Computed values

| Compound | Space group | System | Theory | Result |
|---|---|---|---|---|
| 3C-SiC | - | vacancy-vacancy pair (V(C)–V(C)), 3C polytype, charge +1, spin 1/2, about Cs symmetry, nucleus: C with 4 Si at 1.87 to 1.90 Å, 1.87 Å from the atom with the most spin, mean of 2 alike, the lower in isotropic coupling's size of 2 such | DD-PBE0 on HSE06 geometries | A_iso(¹³C) 11.3 MHz; axial component b of the carbon-13 hyperfine tensor (A∥ = a + 2b) 2.08 MHz; ∫(ρ↑ − ρ↓) dV over the atom's Voronoi cell 0.020 electrons |
| C | Fd-3m | O on C's site next to a vacancy of C, charge 0, spin 1, about C3v symmetry, nucleus: C with 3 C at 1.49 to 1.50 Å, with the most spin, mean of 3 alike | HSE06 | A_iso(¹³C) 135 MHz; axial component b of the carbon-13 hyperfine tensor (A∥ = a + 2b) 27.8 MHz; ∫(ρ↑ − ρ↓) dV over the atom's Voronoi cell 0.523 electrons; net s-electron spin within the atom's projector augmented-wave sphere 0.046 electrons; integrated p spin density inside the atomic PAW sphere 0.307 electrons |